## amorphous Al0.62Ge0.2Si0.18O1.69
r²SCAN results
remark: a learned potential made the glass
static dielectric constant: 8.04

## amorphous Hf0.45Nb0.29Zr0.26O2.15
r²SCAN results
remark: a learned potential made the glass
static dielectric constant: 21.7